Calculated properties

When Ca1 Na1 P1 [No. 216] is calculated with LDA, the VRH Poisson's ratio is 0.248, the longitudinal sound velocity v_l (polycrystalline) is 6.035 km s⁻¹, the speed of sound (shear waves, polycrystal) is 3.492 km s⁻¹ and the elastic-constant Debye temperature T_D is 399.0 K. When LaV4Cu3O12 [C2/m] is calculated with PBE+U, the maximum site-projected spin moment is 1.330 Bohr magnetons. We ran PBEsol on Br1 Cu1 Hg1 I1 [No. 156] and found that its DOS within ~0.2 eV of E_F is 0.886 states/eV per atom and its average v_F is 2.142 10⁵ m/s. We ran rev-vdW-DF2 on H1 I3 [No. 11] and found that its atomic volume is 36.3 Å³/atom. We ran r2SCAN on Au1 H2 Rb1 S2 [No. 6] and found that its m_e* is 0.26 m_0. We ran PBEsol on Ge2 N8 Si3 Zr1 [No. 9] and found that its computed band gap E_g is 2.90 eV. When C2H4N2S2 [P21/c] is calculated with PET-OMat-S+D3(BJ) (machine-learned potential), the lowest ω_opt(Γ) (< 0 if imaginary) is 58.04 cm^-1. We ran r2SCAN on Ga1 Li2 Se4 Tl1 [No. 40] (remark: doubtful: it includes the strain energy of another functional's geometry) and found that its E_f is -0.87 eV/atom. Measurements on unstrained SiO2 (phase not stated) find a band gap of 9.0 eV (indirect). We ran B3LYP on SiO2 (silicon dioxide) [No. 1] (+1% uniaxial strain along [100]) and found that its computed band gap E_g is 7.80 eV. We ran PET-MAD-S 1.6 (machine-learned potential) on Mo1 S8 Sr1 W5 [No. 1] (at 5 GPa) and found that its atomic volume is 18.1 Å³/atom. When cubic antiperovskite Ba3SnO (+2.4% biaxial strain in the (110) plane) is calculated with rSCAN, the strain energy is 8.949 meV atom⁻¹ and the mean in-plane stress (negative in compression) is 1.895 GPa. We ran r2SCAN+rVV10 on C8H6O4S2W [P-1] and found that its m_e* is 3.19 m_0.